Computed values

- the gas-phase reaction BH2(iPr) → BH3 + propene: r2SCAN-D4//PBE0-D3(BJ) (remark: not checked against measurements) enthalpy of reaction at 298 K 131.4 kJ mol⁻¹
- gas-phase reaction RhCp(C2H4)2 + NH3 → Rh(NH2)(C2H4)2 + CpH: CCSD(T)//PBE0-D3(BJ) (remark: not checked against measurements) enthalpy of reaction at 298 K 215.4 kJ mol⁻¹
- gas-phase reaction CH3CH2C(O)CHCHCCH → CHCCHCHCO + C2H5: PBE0-D3(BJ) enthalpy of reaction at 298 K 298.3 kJ mol⁻¹, entropy change of the reaction at 298 K and 1 bar 202 J/(mol K)
- gas-phase reaction TiCp2HCl → TiCp2 + HCl: PBE0-D3(BJ) (remark: not checked against measurements) enthalpy of reaction at 298 K 185.2 kJ mol⁻¹, ΔrS(298 K, 1 bar) 166 J/(mol K)
- gas-phase reaction Y(NiPr2)3 → Y(NHiPr)(NiPr2)2 + propene: r2SCAN-D4//PBE0-D3(BJ) (remark: not checked against measurements) enthalpy of reaction at 298 K 80.3 kJ mol⁻¹
- gas-phase reaction Al(CH3)2Cl → Al(CH3)Cl + CH3: r2SCAN-D4//PBE0-D3(BJ) (remark: not checked against measurements) enthalpy of reaction at 298 K 320.3 kJ mol⁻¹
- gas-phase reaction Al(N(CH3)2)2(hfac) → Al(N(CH3)2)(hfac) + N(CH3)2, hfac: hexafluoroacetylacetonate: ωB97M(2)//PBE0-D3(BJ) (remark: not checked against measurements) enthalpy of reaction at 298 K 297.7 kJ mol⁻¹
- gas-phase reaction Sn(dmamp)2 + HF → SnF(dmamp) + Hdmamp, dmamp: 1-dimethylamino-2-methyl-2-propoxo: ωB97M(2)//PBE0-D3(BJ) (remark: not checked against measurements) enthalpy of reaction at 298 K -16.3 kJ mol⁻¹
- reaction of Ti(CH₃)Cl₃ with SiH₄ to form Ti(SiH₃)Cl₃ and CH₄ in the gas phase: CCSD(T)//ωB97X-D3(BJ) (remark: not checked against measurements) ΔH_rxn at 298 K -0.6 kJ mol⁻¹
- NbF₄ + SiH₃F abstraction channel of the gas-phase NbF₅ + SiH₃ reaction: ωB97M-V//ωB97X-D3(BJ) (remark: this method missed its lab check on transition metals' reaction enthalpies) ΔH_rxn at 298 K -124.2 kJ mol⁻¹, free enthalpy of reaction ΔrG at 100 °C and 1 bar -129.8 kJ mol⁻¹, free enthalpy of reaction ΔrG at 200 °C and 1 bar -131.2 kJ mol⁻¹, free enthalpy of reaction ΔrG at 300 °C and 1 bar -132.6 kJ mol⁻¹, free enthalpy of reaction ΔrG at 400 °C and 1 bar -134.0 kJ mol⁻¹
- gas-phase reaction Zr(OMe)3(OEt) → Zr(OH)(OMe)3 + C2H4: CCSD(T)//PBE0-D3(BJ) (remark: not checked against measurements) enthalpy of reaction at 298 K 59.2 kJ mol⁻¹
- gas-phase reaction Ti(NHtBu)4 → Ti(NH2)(NHtBu)3 + Me2C=CH2: PBE0-D3(BJ) (remark: not checked against measurements) enthalpy of reaction at 298 K 73.4 kJ mol⁻¹, ΔrS(298 K, 1 bar) 208 J/(mol K)
- gas-phase reaction In(iPr-fmd)3 + HF → InF(iPr-fmd)2 + HiPr-fmd, iPr-fmd: N,N'-diisopropylformamidinato: r2SCAN-D4//PBE0-D3(BJ) (remark: not checked against measurements) enthalpy of reaction at 298 K -0.9 kJ mol⁻¹
- gas-phase reaction PCl3 + HF → PFCl2 + HCl: ωB97M(2)//PBE0-D3(BJ) enthalpy of reaction at 298 K -35.7 kJ mol⁻¹
- the gas-phase reaction HfI4 + Si(OCH3)(OSiH3)3 → Hf(OSi(OSiH3)3)I3 + CH3I, second reactant: a molecular model of a methoxy group; surface modeled: silica: PW6B95-D3(BJ)//ωB97X-D3(BJ) (remark: not checked against measurements) ΔH_rxn at 298 K -79.0 kJ mol⁻¹
- gas-phase reaction Sc(MeCp)3 → Sc(MeCp)2 + MeCp: optB88-vdW//PBE0-D3(BJ) (remark: not checked against measurements) enthalpy of reaction at 298 K 285.9 kJ mol⁻¹
- gas-phase reaction Sn(hmds)2 + H2O → Sn(hmds)(OH) + SiMe3(NHSiMe3), hmds: bis(trimethylsilyl)amido: PBE0-D3(BJ) (remark: not checked against measurements) enthalpy of reaction at 298 K -23.9 kJ mol⁻¹, ΔrS(298 K, 1 bar) 76 J/(mol K)
- the gas-phase abstraction Ru(chd)(CO)3 + CH3 → Ru(cyclo[CH2CHCHCHCHCH])(CO)3 + CH4, chd: 1,3-cyclohexadiene: PW6B95-D3(BJ)//ωB97X-D3(BJ) (remark: the same calculation in ωB97M-V missed its lab check on transition metals' reaction enthalpies) ΔH_rxn at 298 K -84.3 kJ mol⁻¹
- gas-phase reaction CHCCHCCHCHO → CHCCHCCH + HCO: ωB97M(2)//PBE0-D3(BJ) (remark: not checked against measurements) enthalpy of reaction at 298 K 295.4 kJ mol⁻¹
- gas-phase reaction Si(NEt2)4 + H2S → Si(NEt2)3(SH) + HNEt2: ωB97M(2)//PBE0-D3(BJ) (remark: not checked against measurements) enthalpy of reaction at 298 K -2.5 kJ mol⁻¹
- the gas-phase reaction SiH3N(CH3)2 → HN(CH3)2 + SiH2: r2SCAN-D4//PBE0-D3(BJ) (remark: not checked against measurements) enthalpy of reaction at 298 K 290.0 kJ mol⁻¹
- the gas-phase reaction Hf(CH3O)3Cp + cyclo[OSiH2OSiH2OSiH2] → Hf(OSiH2OSiH2OSiH2(cyclo[CHCHCHCHCH]))(CH3O)3, second reactant: a molecular model of a siloxane ring of three Si; surface modeled: silica: PBE0-D3(BJ)//ωB97X-D3(BJ) (remark: not checked against measurements; the new group bends back onto the metal, which a surface may not allow) ΔH_rxn at 298 K 24.9 kJ mol⁻¹
- the gas-phase silylation HfF4 + SiH2Cl2 → Hf(SiHCl2)F3 + HF: ωB97M-V//ωB97X-D3(BJ) (remark: not checked against measurements) ΔH_rxn at 298 K 218.6 kJ mol⁻¹, free enthalpy of reaction ΔrG at 100 °C and 1 bar 218.4 kJ mol⁻¹, free enthalpy of reaction ΔrG at 200 °C and 1 bar 219.0 kJ mol⁻¹, free enthalpy of reaction ΔrG at 300 °C and 1 bar 219.5 kJ mol⁻¹, free enthalpy of reaction ΔrG at 400 °C and 1 bar 220.1 kJ mol⁻¹
- gas-phase reaction PF3 → PF2 + F: optB88-vdW//PBE0-D3(BJ) enthalpy of reaction at 298 K 549.1 kJ mol⁻¹
- gas-phase reaction cyclo[C(CH3)CH2CH2CH2CH2CH] → cyclo[C(CH3)CH2CH2CH2CHCH] + H: CCSD(T)//PBE0-D3(BJ) (remark: not checked against measurements) enthalpy of reaction at 298 K 350.1 kJ mol⁻¹
- gas-phase reaction Ge(NHtBu)4 → Ge(NH2)(NHtBu)3 + Me2C=CH2: ωB97M(2)//PBE0-D3(BJ) (remark: not checked against measurements) enthalpy of reaction at 298 K 60.4 kJ mol⁻¹
- gas-phase reaction SiMe3(OEt) + H2O → SiMe3(OH) + EtOH: ωB97M(2)//PBE0-D3(BJ) (remark: not checked against measurements) enthalpy of reaction at 298 K 5.9 kJ mol⁻¹
- oxidative addition Fe(CO)₄(g) + H₂(g) → FeH₂(CO)₄(g): CCSD(T)//ωB97X-D3(BJ) (remark: the same calculation in ωB97M-V missed its lab check on transition metals' reaction enthalpies; a large T1 diagnostic) ΔH_rxn at 298 K -113.8 kJ mol⁻¹
- Ni(PF₃)₃ + N₂O → NiO(PF₃)₃ + N₂ (O transfer, gas phase): ωB97M-V//ωB97X-D3(BJ) (ωB97X-V for some structures) (remark: this method missed its lab check on transition metals' reaction enthalpies; a species has a lower, rearranged form; a species is a high-lying triplet, not what would really form) ΔH_rxn at 298 K -43.2 kJ mol⁻¹, free enthalpy of reaction ΔrG at 100 °C and 1 bar -50.8 kJ mol⁻¹, free enthalpy of reaction ΔrG at 200 °C and 1 bar -52.5 kJ mol⁻¹, free enthalpy of reaction ΔrG at 300 °C and 1 bar -54.2 kJ mol⁻¹, free enthalpy of reaction ΔrG at 400 °C and 1 bar -56.0 kJ mol⁻¹
- gas-phase ligand exchange Ru(CH3)Cp(CO)2 + BH3 → RuHCp(CO)2 + BH2CH3: ωB97M-V//ωB97X-D3(BJ) (remark: not checked against measurements) ΔH_rxn at 298 K -85.7 kJ mol⁻¹, free enthalpy of reaction ΔrG at 100 °C and 1 bar -95.7 kJ mol⁻¹, free enthalpy of reaction ΔrG at 200 °C and 1 bar -98.4 kJ mol⁻¹, free enthalpy of reaction ΔrG at 300 °C and 1 bar -101.0 kJ mol⁻¹, free enthalpy of reaction ΔrG at 400 °C and 1 bar -103.6 kJ mol⁻¹
- protonolysis reaction GaF₃(g) + HI(g) → GaF₂I(g) + HF(g): PBE0-D3(BJ)//ωB97X-D3(BJ) ΔH_rxn at 298 K -56.0 kJ mol⁻¹
- gas-phase reaction SiCl(CH3)3 + Si(O)(OSiH3)2 → Si(CH3)3(OSiCl(OSiH3)2), second reactant: a molecular model of a silanone, which is an Si=O; surface modeled: silica: r2SCAN-D4//ωB97X-D3(BJ) (remark: not checked against measurements) ΔH_rxn at 298 K -302.8 kJ mol⁻¹